compound & space group & case & theory & result \\
\hline
RuIn3 & P42/mnm, tetragonal & +0.5% uniaxial strain parallel to [100] & PET-MAD-S 1.6 (machine-learned potential) & mean atomic volume 22.3 Å3/atom \\
TaZn7 & Fm-3m, cubic & +1.5% uniaxial strain parallel to [111] & WC & computed energy band gap 0.00 eV \\